At the PBEsol level, Ag2CuGa (space group No. 123) (at 16 GPa) shows a DOS within ~0.2 eV of EF of 0.281 states/eV per atom.